Calculated properties

Calculations on tetragonal ordered Zr₀.₅Ti₀.₅Cu [P4mm, No. 99] with DFT (LDA) yield a net moment of 0.00 μB per atom.

With DFT-PBEsol, we obtain for CuV2O6 [P-1] (+0.75% biaxial strain in the (010) plane) a net moment of 0.11 μB per atom.

With DFT-PBEsol, we obtain for tetragonal CoGaMn₂N [P4/mmm, No. 123] a net moment of 0.53 μB per atom.

Calculations on Ta2WFeB3 [Cmcm] with DFT-PBE yield a net moment of 0.00 μB per atom.